Calculated properties

- (100) Cd2ZnTe3 surface (space group C2), 6.7 Å slab: PET-MAD-S 1.6 (machine-learned potential) surface energy 0.33 J/m²
- RaBiO2I (space group C2/c), F substitutional on O, 1-in-12 replacement: CAM-B3LYP (remark: doubtful) calculated widest gap near the Fermi level 4.253 eV
- BaGa5 (space group P6/mmm): r²SCAN+SOC calculated band gap 0.00 eV
- Ga2AlN3 (space group P-4m2), neutral N vacancy defect (site 2 of 3), relative to the pure elements, supercell of 48 atoms: HSE (remark: doubtful: it includes the strain energy of another functional's geometry) formation energy 5.03 eV